With PBEsol+D3(BJ), we obtain for monoclinic Ga6Te5Se [Cm] a hole effective mass mh* harmonically averaged over directions of 0.339 mₑ.

With MACE-MPA-0 (machine-learned potential), we obtain for monoclinic PdCoFe10 [C2/m] an average volume per atom of 12.2 Å^3/atom.

Calculations on monoclinic KH3O2 [P2_1/c] with RS-DDH yield a calculated widest gap in the density of states around EF of 8.568 eV and a calculated energy of the lowest unoccupied state relative to the highest occupied state of 8.568 eV.

With GGA-PBEsol, we obtain for tetragonal SnVO4 [I4_1md] a second-order elastic constant C13 of 154.4 GPa, a second-order elastic constant C33 of 423.8 GPa, a second-order elastic constant C44 of 104.8 GPa, a largest on-site spin moment of 0.862 Bohr magnetons, a Poisson's ratio (Hill) of 0.310 and a polycrystalline longitudinal sound velocity of 7.542 km s⁻¹.

Calculations on orthorhombic In2B25P27 [Imm2] (close pair) with r²SCAN yield a pair interaction energy E_int (negative values indicate attraction) of -0.373 eV.

Calculations on lead substituting for cadmium (Pb_Cd) in tetragonal ordered Cd0.5Hg0.5Te [I-42d] (1 in 8) with r2SCAN+rVV10 yield a total spin magnetic moment of the cell of 0.000 Bohr magnetons and a largest on-site spin moment of 0.000 Bohr magnetons.

Calculations on the (010) surface of In2Al2AsSb3 [P1] (11.0 Å film) with HSE yield a mean nearest-neighbour distance of 2.606 Å, a distance between the top and bottom atomic planes of the slab of 9.653 Å and a separation of the closest pair of atoms of 2.448 Å.

Calculations on tetragonal ordered Hf0.5Ti0.5N [I4_1/amd] with DFT-LDA yield a DOS near EF (about ±0.4 eV) of 0.399 states/eV per atom.

With r²SCAN, we obtain for an orthorhombic Cu3Au2(110) slab [Immm] (8.6 Å film) an electron work function of 4.95 eV.

With GGA-PBEsol, we obtain for a neutral As vacancy (site 4 of 4) in Ga2Al2PAs3 [Cm] (32-atom cell) (remark: doubtful) a calculated widest gap in the density of states around EF of 0.375 eV.

Calculations on a thin film exposing the (100) face of NiRb3O2 (about 9 Å thick, with K for the outermost Rb) with optB88-vdW yield an electron work function of 1.23 eV.

Calculations on platinum substituting for gold (Pt_Au) (6-fold site) in trigonal In2AuNi2 [P3m1] (1 in 6) with OFR2 yield a DOS near EF (about ±0.4 eV) of 0.592 states/eV per atom.

With GGA-PBEsol, we obtain for a trigonal Mg5SrP4(11-20) slab [P-3m1] (8.4 Å film) an electron affinity χ of 3.07 eV.

With HSE, we obtain for a tetragonal PdSr2(100) slab [I4/mcm] (11.1 Å film) a DOS near EF (about ±0.2 eV) of 0.432 states/eV per atom.

With mBEEF, we obtain for trigonal BiHgRbBr6 [P312] (remark: doubtful) a hole effective mass mh* harmonically averaged over directions of 6.916 mₑ.

With GAM, we obtain for trigonal Ta3Sr5SbO15 [P3m1] (remark: doubtful: it includes the strain energy of another functional's geometry) a ΔHf of -2.42 eV per atom.